{"compound": "uncovered (0001) face of cobalt", "system": "surface Co atom (bonded to 9 Co, and to Cl and Hf of the adsorbate; 0.1 Å above the adsorbate-free surface's top heavy atom) beside the adsorbed product of the step HfCl4 → HfCl3* + Cl*, adsorption density 1.19 nm⁻²", "method": "r2SCAN+rVV10", "remark": "the product may have lower forms", "minimum bond distance r_min(Co–Co) [angstrom]": 2.46, "max. Co-Co bond distance [angstrom]": 2.51, "distance from surface Co to the bonded Cl atom of the adsorbate [angstrom]": 2.62, "distance from surface Co to the bonded Hf atom of the adsorbate [angstrom]": 3.13}